crystal  symmetry  method  Re(ε) at 633 nm  imaginary part of the dielectric constant at a wavelength of 633 nm
monoclinic antimony arsenide  No. 12  r2SCAN+rVV10  24  21